DFT results

| compound | case | method | result |
|---|---|---|---|
| isolated neutral In–La atom pair | most stable electronic state found, plus sign indicates excess positive charge on the La side | scalar-relativistic r²SCAN | electric dipole moment at an internuclear distance of 0.35 Å 7.74 D; electric dipole moment at an internuclear distance of 0.4 Å 2.33 D; electric dipole moment at an internuclear distance of 0.45 Å 0.39 D; electric dipole moment at an internuclear distance of 0.5 Å -0.64 D; electric dipole moment at an internuclear distance of 0.6 Å 0.27 D; electric dipole moment at an internuclear distance of 0.7 Å 0.90 D |
| gaseous Mg(acac)2(py) | acac: acetylacetonato, py: pyridine | PBE0-D3(BJ) | electric dipole moment 4.06 D; highest occupied molecular orbital eigenvalue, ε_HOMO -6.08 eV; calculated HOMO-LUMO energy gap 4.61 eV; zero-point correction 832.8 kJ/mol; S°(298 K) 671 J/(mol K); harmonic frequency of the strongest IR band 1666 cm-1 |
| isolated neutral Xe–Ir atom pair | most stable electronic state found, plus sign indicates excess positive charge on the Ir side | scalar-relativistic r²SCAN | electric dipole moment at an internuclear distance of 1.5 Å 0.21 D; electric dipole moment at an internuclear distance of 1.6 Å 0.15 D; electric dipole moment at an internuclear distance of 1.8 Å -0.22 D; electric dipole moment at an internuclear distance of 2 Å -0.09 D; electric dipole moment at an internuclear distance of 2.2 Å -0.81 D; electric dipole moment at an internuclear distance of 2.4 Å -1.50 D |
| isolated neutral He–Zr atom pair | most stable electronic state found, plus sign indicates excess positive charge on the Zr side | scalar-relativistic r²SCAN | electric dipole moment at an internuclear distance of 0.3 Å 0.37 D; electric dipole moment at an internuclear distance of 0.35 Å 0.35 D; electric dipole moment at an internuclear distance of 0.4 Å 0.37 D; electric dipole moment at an internuclear distance of 0.45 Å 0.48 D; electric dipole moment at an internuclear distance of 0.5 Å 0.63 D; electric dipole moment at an internuclear distance of 0.6 Å 0.96 D |
| gaseous CrF2 | - | PBE0-D3(BJ) | electric dipole moment 2.72 D; highest occupied molecular orbital eigenvalue, ε_HOMO -7.40 eV; calculated HOMO-LUMO energy gap 4.44 eV; zero-point correction 8.9 kJ/mol; S°(298 K) 284 J/(mol K); harmonic frequency of the strongest IR band 741 cm-1 |
| gaseous [Ga(OSiMe3)3]2 | - | PBE0-D3(BJ) | electric dipole moment 0.01 D; highest occupied molecular orbital eigenvalue, ε_HOMO -7.69 eV; calculated HOMO-LUMO energy gap 7.15 eV; zero-point correction 1823.5 kJ/mol; S°(298 K) 1282 J/(mol K); harmonic frequency of the strongest IR band 871 cm-1 |
| gaseous SiH(CH3)2(OCH3) | - | ωB97X-D3(BJ) | dipole moment μ 0.95 D |
| gaseous Si(tBu)Cl3 | - | PBE0-D3(BJ) | electric dipole moment 2.29 D; highest occupied molecular orbital eigenvalue, ε_HOMO -8.46 eV; calculated HOMO-LUMO energy gap 8.13 eV; zero-point correction 335.0 kJ/mol; S°(298 K) 422 J/(mol K); harmonic frequency of the strongest IR band 597 cm-1 |
| isolated neutral B–O atom pair | most stable electronic state found, plus sign indicates excess positive charge on the O side | scalar-relativistic r²SCAN | electric dipole moment at an internuclear distance of 0.6 Å -0.86 D; electric dipole moment at an internuclear distance of 0.7 Å -0.99 D; electric dipole moment at an internuclear distance of 0.8 Å -1.23 D; electric dipole moment at an internuclear distance of 0.9 Å -1.50 D; electric dipole moment at an internuclear distance of 1 Å -1.78 D |
| isolated neutral Ar–Os atom pair | most stable electronic state found, plus sign indicates excess positive charge on the Os side | scalar-relativistic r²SCAN | electric dipole moment at an internuclear distance of 2.2 Å -3.01 D; electric dipole moment at an internuclear distance of 2.4 Å -2.50 D; electric dipole moment at an internuclear distance of 2.6 Å -1.99 D; electric dipole moment at an internuclear distance of 2.8 Å -1.52 D; electric dipole moment at an internuclear distance of 3 Å -1.12 D; electric dipole moment at an internuclear distance of 3.25 Å -0.73 D |
| gaseous ZnEt(NEtMe) | name: ethyl(ethylmethylamido)zinc | ωB97M-V without VV10//ωB97X-D3(BJ) | μ 0.25 D |
| gaseous TaI4 | - | ωB97X-D3(BJ) | dipole moment μ 0.01 D |
| an isolated pair of neutral Pd and Au atoms | lowest electronic state found, positive if the Au end is positive | scalar-relativistic r²SCAN | electric dipole moment at an internuclear distance of 1.5 Å -0.34 D; electric dipole moment at an internuclear distance of 1.6 Å -0.64 D; electric dipole moment at an internuclear distance of 1.8 Å -1.24 D; electric dipole moment at an internuclear distance of 2 Å -1.58 D; electric dipole moment at an internuclear distance of 2.2 Å -1.89 D; electric dipole moment at an internuclear distance of 2.4 Å -2.20 D |
| gaseous Ti(mmp)2(OtBu)2 | from the crystal with space group P212121, 4 formula units per primitive cell, hypothetical packing copied from the Hf analogue, an ordered model of a disordered crystal | rev-vdW-DF2 | dipole moment μ 2.46 D; average Ti–O bond length 2.031 Å |
| gaseous InBrI | name: bromoiodoindium | ωB97M-V without VV10//ωB97X-D3(BJ) | μ 2.09 D |
| gaseous CH2=C=CH2 | name: allene | ωB97M-V without VV10//ωB97X-D3(BJ) | μ 0.00 D; static isotropic electronic polarizability α_iso 6.09 Å³ |